DFT results

[B2GP-PLYP-D3(BJ)//ωB97X-D3(BJ)] fragmentation of gaseous B(OH)2 into B(OH) and OH⁻ upon electron capture (remark: not checked against measurements): 0 K thermochemical limit for the reaction = 2.51 eV
[r2SCAN] amorphous Ga2O3, O atom (bonded to 3 Ga; 3.74 Å from the defect) at an O vacancy holding one H (charge -1; as H on metal; the missing O was bonded to 3 Ga; nearest metals Ga at 1.7 Å, Ga at 1.8 Å, Ga at 2.5 Å, Ga at 3.0 Å and Ga at 3.7 Å) (remark: not checked against measurements; a learned potential made the glass; metals trap two of the electrons, and in HSE06 such forms are almost never as stable as charge +1; without the cell's charged background, about 0.2 eV higher per unit of positive charge; with the core hole its sign may differ): initial-state O 1s core-level binding energy shift relative to the O average in the defect-free film = -0.14 eV, O 1s binding energy shift in the initial-state approximation, relative to the same atom without the defect = -0.32 eV
[optB88-vdW//r2SCAN+rVV10] clean Cu(111) surface, reaction thiophene → C4H3S* + H* (by C-H scission), lateral cell area: 0.88 nm² (remark: r2SCAN+rVV10 missed its lab check on barriers): activation barrier from the adsorbed state = 1.48 eV, transition-state energy referenced to the reactants at infinite separation = 0.84 eV
[r2SCAN] amorphous InGaZnO4 (cooled at 3 K/ps), O atom (bonded to 1 In and 2 Ga; 2.78 Å from the defect) at an O vacancy holding one H (charge -1; as H on metal; the missing O was bonded to 1 Ga and 2 Zn; nearest metals Ga at 1.8 Å, Zn at 2.0 Å, Zn at 2.7 Å, Ga at 3.0 Å and Ga at 3.3 Å) (remark: not checked against measurements; a learned potential made the glass; metals trap two of the electrons, and in HSE06 such forms are almost never as stable as charge +1; includes a lasting rearrangement of the glass; without the cell's charged background, about 0.2 eV higher per unit of positive charge; with the core hole its sign may differ): initial-state O 1s core-level binding energy shift relative to the O average in the defect-free film = -0.04 eV, O 1s binding energy shift in the initial-state approximation, relative to the same atom without the defect = -0.03 eV
[transition-state theory on r2SCAN+rVV10] a-Al2O3 slab with 7.2 surface OH per nm², reaction O-[C3H9Si]* + MoO2Cl2 → O-MoOCl2(O[C3H9Si])* at a full inhibitor layer of hexamethyldisilazane (bound by SiMe3(NHSiMe3) + H* → SiC3H9* + SiC3H11N; 2.7 per nm²), surface cell area 1.11 nm², p = 10 Pa (remark: not checked against measurements; one patch of a glass that a learned potential made; the product can fall back, so it assumes a further step that takes 1 s; the slab has a lower form; with estimated vibrations): log10 of the site-normalized net reaction rate in s⁻¹ at 250 °C, with competing channels neglected = -10.0, log10 of the site-normalized net reaction rate in s⁻¹ at 400 °C, with competing channels neglected = -10.4, log10 of the site-normalized net reaction rate in s⁻¹ at 550 °C, with competing channels neglected = -10.9
[HISS + transition-state theory with a kT/h prefactor] an O vacancy near the interface of monoclinic HfO2(001) on amorphous SiO2, 1.5 Å into the monoclinic HfO2 from interface 1, total charge +1, reaction: H in the O vacancy → the vacancy + H on a nearby anion (remark: one path at one site in one model; not checked against measurements): log10 of the zero-point-energy-corrected forward reaction frequency in Hz (s⁻¹) at 125 °C = -18.5, log10 of the zero-point-energy-corrected forward reaction frequency in Hz (s⁻¹) at 400 °C = -5.5, common logarithm of the zero-point-corrected back-reaction rate in s⁻¹ at 125 °C = 6.3, common logarithm of the zero-point-corrected back-reaction rate in s⁻¹ at 400 °C = 9.2
[r2SCAN+rVV10] tBuCOOH adsorbed on α-cristobalite SiO2(101) with 2.4 OSiMe3 and 2.4 OH per nm², coverage 0.61 per nm², reacted: C6H13O2 (with CH3 from the surface, on Si) (remark: not checked against measurements; one of several forms of this termination; other products may be lower): reactive adsorption energy from the gas (negative if exothermic) = -1.39 eV
[optB88-vdW//rev-vdW-DF2] reaction ScCp2Cl* + H* → ScCpCl* + CpH* on Al/Sc-terminated Al3Sc(111) (remark: this method puts whole depositions too far uphill): energy of reaction with all species adsorbed separately = 0.19 eV
[ωB97X-D3(BJ)] gaseous CHI2⁻, singlet, anion of: diiodomethyl radical: interatomic distance d(C-H) = 1.103 Å, center-to-ligand C-I separation = 2.219 Å, H–C–I angle = 97 °, I–C–I interatomic angle = 106 °
[DD-PBE0 on HSE06 geometries] zinc blende Si0.5Ge0.5, interstitial C (C_i), an ordered alloy, charge -1, spin 1/2, about Cs symmetry, nucleus: C with 2 Si at 1.78 Å and 1 Ge at 1.88 Å, part of the defect, 1.88 Å from the atom with the most spin (remark: rough, as it's sensitive to the k-mesh): isotropic ¹³C hyperfine coupling constant = 2.47 MHz, anisotropic ¹³C HFC A_aniso (A∥ = A_iso + 2A_aniso) = 2.06 MHz
[rev-vdW-DF2] adlayer of atomic Si on Mo/Si-terminated tetragonal MoSi2(110), simulation cell of 1.25 nm² in the surface plane (remark: not checked against measurements): ΔEf per adsorbate at 0.8 nm^-2 vs. SiH4(g) and H2(g), mean = -0.54 eV, ΔEf per adsorbate at 2.4 nm^-2 vs. SiH4(g) and H2(g), mean = -0.54 eV, ΔEf per adsorbate at 11.2 nm^-2 vs. SiH4(g) and H2(g), mean = -0.44 eV, ΔEf per adsorbate at 13.6 nm^-2 vs. SiH4(g) and H2(g), mean = -0.42 eV
[r2SCAN+rVV10] clean Ir(111) surface, surface Ir atom (bonded to 9 Ir, and to Cl of the adsorbate; level with the adsorbate-free surface's top heavy atom; one of 6 alike) beside the adsorbed product of the step SiH2Cl* → SiH2* + Cl* (earlier: SiH2Cl2 dissociates at its bond to Cl), adsorbed at an areal density of 0.98/nm² (remark: one H had left the Si atom beforehand, which the equation doesn't show; the product may have lower forms): shortest Ir–Ir bond length = 2.64 Å, longest Ir–Ir bond length = 2.77 Å, d(Ir–Cl_ads) = 2.51 Å